[DFT-PBEsol] vacancy-ordered double perovskite Cs₂SnI₆(111) surface, 20.0 Å film: electron affinity = 5.46 eV
[DFT-r2SCAN] AlB₃Sb₃As (R3m) (remark: doubtful: it includes the strain energy of another functional's geometry): energy of mixing from AlB3Sb4 and AlB3As4 in the P-43m structure = 37.58 meV/atom